Compound	Space group	System	Method	Remark	ΔE$_f$ [eV]
RhCo$_4$Ga$_5$	P4/mmm, No. 123	neutral vacancy on the Ga sublattice (site 3 of 3), 40-atom simulation cell, with respect to the elemental phases	r2SCAN+rVV10	doubtful: it includes the strain energy of another functional's geometry	2.34
Y2MnS4	Cmc21	neutral S vacancy (site 3 of 4), 28-atom cell, from the pure elements	HSE06	not the ground state; doubtful: it includes the strain energy of another functional's geometry	4.60
Sc8Si3Te4Se	R-3m	neutral Te-on-Si antisite, 32-atom cell, from the pure elements	GAM	doubtful: it includes the strain energy of another functional's geometry	-0.59
Ge$_4$SiC	I-4m2, No. 119	neutral Si self-interstitial, 30-atom simulation cell, with respect to the elemental phases	PET-OMAD-S (machine-learned potential)	-	0.40
Ti$_2$V$_5$W$_5$	P3m1, No. 156	neutral vacancy on the Ti sublattice (14-fold site), 36-atom simulation cell, with respect to the elemental phases	PET-MAD-S 1.6 (machine-learned potential)	-	3.34
Sr5Cu3	Fmmm	neutral Cu vacancy (9-fold site), 32-atom cell, Cu-rich	PET-OMat-S (machine-learned potential)	-	0.49
K$_3$Ta$_2$NbO$_9$	Cmmm, No. 65	neutral vacancy on the O sublattice (site 2 of 4), 30-atom simulation cell, with respect to the elemental phases	r2SCAN+rVV10	-	6.24
YSc2O4	Cmcm	neutral O vacancy (next to 4 Sc), 42-atom cell, from the pure elements	r²SCAN	-	6.67